Crystal & Functional & Remark & log₁₀ of the upper-bound high-pressure-limit rate coefficient in s⁻¹ at 200 °C & log₁₀ of the upper-bound high-pressure-limit rate coefficient in s⁻¹ at 300 °C & log₁₀ of the upper-bound high-pressure-limit rate coefficient in s⁻¹ at 400 °C \\
\hline
gas-phase reaction [ZnH(NH2)]2 → 2 ZnH(NH2) & a collision-limit estimate on ωB97M-V//PBE0-D3(BJ) & not checked against measurements & 3.9 & 6.4 & 8.2 \\